DFT results

According to DFT (r2SCAN), TcSc₆O₁₂ [#148] has a V/N of 11.3 Å^3/atom. According to DFT (r2SCAN), Zn₄Au₃Mg₂ [#12] has a V/N of 15.9 Å^3/atom. At the r2SCAN+U level, Np₃CoTl₂O₁₂ [#2] shows a V/N of 17.7 Å^3/atom. At the DFT (r2SCAN) level, RhFeCaAs₂ [#119] shows a V/N of 18.0 Å^3/atom. According to DFT (r2SCAN), Pt₄LaBa₅ [#12] has a V/N of 37.9 Å^3/atom. At the DFT (r2SCAN) level, Cu₆RhLi [#187] shows a V/N of 11.9 Å^3/atom. At the DFT (r2SCAN) level, In₃NbZr₄ [#140] shows a V/N of 22.0 Å^3/atom. At the DFT (r2SCAN) level, Ga₇AgCa₂ [#99] shows a V/N of 19.8 Å^3/atom. According to r2SCAN+U, MnCuSr₃O₆ [#15] has a V/N of 13.2 Å^3/atom. According to DFT (r2SCAN), Al₂Au₈Ti [#12] has a V/N of 17.6 Å^3/atom. At the DFT (r2SCAN) level, ZnAuPtZr [#216] shows a V/N of 17.2 Å^3/atom. At the DFT (r2SCAN) level, AlNiV₃ [#11] shows a V/N of 13.0 Å^3/atom.